Q: What does HSE06 + spin-orbit coupling give for Zn0.375Cd0.625Se/CdS0.5625Se0.4375 on InP(001)?
A: The conduction band discontinuity ΔE<sub>c</sub> (positive if higher in CdS<sub>0.5625</sub>Se<sub>0.4375</sub>) is -0.179 eV, the valence band discontinuity ΔE<sub>v</sub> (positive if higher in Zn<sub>0.375</sub>Cd<sub>0.625</sub>Se) is 0.258 eV, the calculated band gap E<sub>g</sub> of Zn<sub>0.375</sub>Cd<sub>0.625</sub>Se is 1.618 eV and the calculated band gap E<sub>g</sub> of CdS<sub>0.5625</sub>Se<sub>0.4375</sub> is 1.697 eV.

Q: What does r²SCAN+rVV10 give for a MgSc<sub>2</sub>S<sub>4</sub>(110)/CaSe(100) junction?
A: The ideal work of separation (W<sub>sep</sub>) is 0.54 J/m2, the shortest distance across the interface is 2.64 Å and the dipole potential step across the interface is 0.56 eV.

Q: What does r²SCAN+rVV10 give for a MoC(10-10)/ZrSiS(001) junction?
A: The ideal work of separation (W<sub>sep</sub>) is 0.75 J/m2, the shortest distance across the interface is 1.80 Å and the contact potential difference (CPD) is 0.71 eV.

Q: What does r2SCAN give for a crystalline NbZrC<sub>2</sub>/amorphous Al<sub>2</sub>O<sub>3</sub> gate stack, with 4.5 interfacial O atoms per nm² (remark: a learned potential made the glass)?
A: The workfunction of the detached gate metal is 4.677 eV.